First-principles data

We ran PBEsol on Mo<sub>3</sub>P<sub>2</sub> (#127) and found that its formation energy is -0.36 eV per atom. When ordered YP<sub>0.8</sub>Sb<sub>0.2</sub> (#166) is calculated with r²SCAN, the volume is 24.1 Å³ per atom.